Computed values

crystal, symmetry, system, theory, result
Ta5CoRu5Pt, Imm2, -, r2SCAN+SOC, mean density of states in a window of roughly ±0.4 eV centred on E_F 0.705 states/eV per atom
Ti3MoAl2, Cmmm, "biaxial ε_∥ = -3%, (100) plane", DFT-PBEsol, mean density of states in a window of roughly ±0.4 eV centred on E_F 0.628 states/eV per atom; total energy per atom referenced to zero strain 28.91 meV per atom; mean in-plane stress σ_∥ (positive = tensile) -10.04 GPa
FeNi2Se4, C2/m, up-up-down spin configuration, DFT (LDA), mean density of states in a window of roughly ±0.4 eV centred on E_F 0.840 states/eV per atom; largest atomic spin magnetic moment 0.336 Bohr magnetons
CuNiO2, Pmmm, -1% uniaxial strain along [010], DFT-PBEsol, "mean density of states in a window of roughly ±0.4 eV centred on E_F 0.556 states/eV per atom; total energy per atom referenced to zero strain 0.591 meV per atom; uniaxial stress (+ tensile, − compressive) -1.812 GPa"